[DFT (PBEsol)] Mg2BaP2 in P-3m1, no. 164: shear modulus (Hill average) = 39.50 GPa, Young's modulus (Hill average) = 95.60 GPa, elastic constant C11 = 103.2 GPa, elastic constant C12 = 31.03 GPa, elastic constant C13 = 30.34 GPa
[PET-OMAD-S (machine-learned potential)] rocksalt HfC in Fm-3m, no. 225, under 12 GPa pressure: shear modulus (Hill average) = 175.5 GPa, Young's modulus (Hill average) = 434.5 GPa, elastic constant C11 = 627.8 GPa, elastic constant C12 = 100.5 GPa, elastic constant C44 = 132.9 GPa, Poisson's ratio (Hill average) = 0.238; vs experiment: HfC (B1 NaCl, Fm-3m) at ambient pressure: C11 = 500 GPa (298 K), C12 = 114 GPa (298 K), C44 = 180 GPa (298 K); HfC (Fm-3m) at ambient pressure: shear modulus = 193 GPa (300 K), Poisson's ratio = 0.166 (ceramic); HfC (rock salt, Fm-3m) at ambient pressure: Young's modulus = 424 GPa
[DFT (PBEsol)] GaCaSiH in P3m1, no. 156: shear modulus (Hill average) = 45.25 GPa, Young's modulus (Hill average) = 108.2 GPa, elastic constant C11 = 163.9 GPa, elastic constant C12 = 46.18 GPa, elastic constant C13 = 24.34 GPa, elastic constant C33 = 69.56 GPa
[SevenNet-0 (machine-learned potential)] B2 RuHf: shear modulus (Hill average) = 27.28 GPa, Young's modulus (Hill average) = 78.30 GPa, elastic constant C11 = 232.1 GPa, elastic constant C12 = 186.2 GPa, elastic constant C44 = 30.63 GPa, Poisson's ratio (Hill average) = 0.435
[PET-OMAD-S (machine-learned potential)] AlAgPtRu in F-43m, no. 216: shear modulus (Hill average) = 53.74 GPa, Young's modulus (Hill average) = 147.9 GPa, elastic constant C11 = 233.0 GPa, elastic constant C12 = 182.5 GPa, elastic constant C44 = 88.60 GPa, Poisson's ratio (Hill average) = 0.376
[PET-MAD-S 1.6 (machine-learned potential)] α-GaN: shear modulus (Hill average) = 109.5 GPa, Young's modulus (Hill average) = 275.1 GPa, elastic constant C11 = 348.1 GPa, elastic constant C12 = 126.2 GPa, elastic constant C13 = 91.94 GPa, elastic constant C33 = 381.6 GPa; vs experiment: shear modulus = 118 GPa, Young's modulus = 305 GPa (hexagonal, Voigt average of measured single-crystal stiffnesses), C11 = 390 GPa (298 K), C12 = 145 GPa (wurtzite), C13 = 106 GPa (wurtzite, single crystal, bulk), C33 = 379 GPa (wurtzite)
[DFT (PBEsol)] AlB3N4 in P-43m, no. 215: shear modulus (Hill average) = 243.9 GPa, Young's modulus (Hill average) = 581.7 GPa, elastic constant C11 = 559.2 GPa, elastic constant C12 = 193.7 GPa, elastic constant C44 = 295.8 GPa
[PET-OMAD-S (machine-learned potential)] Zn5La in P6/mmm, no. 191: shear modulus (Hill average) = 38.69 GPa, Young's modulus (Hill average) = 99.59 GPa, elastic constant C11 = 118.0 GPa, elastic constant C12 = 55.44 GPa, elastic constant C13 = 54.80 GPa, elastic constant C33 = 137.3 GPa
[DFT (PBEsol)] HgH2 in P42/mnm, no. 136: shear modulus (Hill average) = 6.73 GPa, Young's modulus (Hill average) = 17.45 GPa, elastic constant C11 = 17.87 GPa, elastic constant C12 = 13.75 GPa, elastic constant C13 = 10.28 GPa
[DFT (PBEsol)] wurtzite CdTe in P63mc, no. 186: shear modulus (Hill average) = 13.81 GPa, Young's modulus (Hill average) = 37.32 GPa, elastic constant C11 = 61.11 GPa, elastic constant C12 = 35.06 GPa, elastic constant C13 = 28.35 GPa; vs experiment: CdTe (F-43m): shear modulus = 14.2 GPa, Young's modulus = 36.5 GPa (polycrystal, 298 K, hot-pressed Irtran)
[PET-MAD-S 1.6 (machine-learned potential)] Ta3NbC2 in P3m1: shear modulus (Hill average) = 106.9 GPa, Young's modulus (Hill average) = 279.2 GPa, elastic constant C11 = 413.2 GPa, elastic constant C12 = 139.0 GPa, elastic constant C13 = 156.2 GPa, elastic constant C33 = 432.2 GPa
[PET-OMAD-S (machine-learned potential)] cubic perovskite Rh3ScB: shear modulus (Hill average) = 93.84 GPa, Young's modulus (Hill average) = 243.6 GPa, elastic constant C11 = 380.7 GPa, elastic constant C12 = 110.8 GPa, elastic constant C44 = 73.33 GPa, Poisson's ratio (Hill average) = 0.298